First-principles data

## lead tetrafluoroberyllate in P2₁
HSE06 with spin-orbit coupling results
excess of the least direct gap over the band gap by HSE06 with spin-orbit coupling: 0.09 eV
narrowing of HSE06's band gap by spin-orbit coupling: 0.58 eV